Calculated properties

- Ba₃ScIr₂O₉ (P6₃/mmc, #194): DFT (r2SCAN) (remark: the magnetic order is undecided) total magnetic moment per atom 0.05 μB per atom
- RbBa₂₃Sr₈O₃₂ (P4/mmm, #123): DFT (r2SCAN) (remark: the magnetic order is undecided) total magnetic moment per atom 0.01 μB per atom
- Ti2VMo2 (R-3m): DFT (r2SCAN) (remark: the magnetic order is undecided) total magnetic moment per atom 0.13 μB per atom
- Th₂Zr₃Si₄ (P2₁/c, #14): DFT (r2SCAN) total magnetic moment per atom 0.00 μB per atom
- Gd₃Au₂In₃ (P6̄2m, #189): r2SCAN+rVV10 (remark: the magnetic order is undecided) total magnetic moment per atom 0.00 μB per atom
- double perovskite Ca₂NiWO₆: r2SCAN+U+rVV10 total magnetic moment per atom 0.00 μB per atom
- Y8Si7O25(SO3) (Cm): r2SCAN0 total magnetic moment per atom 0.00 μB per atom
- Cr₂Te₄O₁₁ (P2₁/c, #14): r2SCAN+U total magnetic moment per atom 0.00 μB per atom
- Ba₂F₅ (Ibam, #72): r2SCAN+rVV10 (remark: the magnetic order is undecided) total magnetic moment per atom 0.14 μB per atom
- Ti₄CoN₂ (C2/m, #12): r2SCAN+rVV10 (remark: the magnetic order is undecided) total magnetic moment per atom 0.00 μB per atom
- Y₇HgS₅ (Cmcm, #63): r2SCAN+rVV10 total magnetic moment per atom 0.00 μB per atom
- AgScTe2 (P-3m1): r2SCAN+rVV10 total magnetic moment per atom 0.00 μB per atom
- Y5Ni2 (C2/c): DFT (PBEsol) total magnetic moment per atom 0.00 μB per atom
- Ce2CuGe3 (P-6m2): r2SCAN+rVV10 total magnetic moment per atom 0.00 μB per atom
- YAg (Pm3̄m, #221): DFT (r2SCAN) total magnetic moment per atom 0.00 μB per atom
- Li₁₂MgFe₃(HPO₄)₄(PO₄)₄ (P1̄, #2): r2SCAN+U (remark: the magnetic order is undecided) total magnetic moment per atom 0.07 μB per atom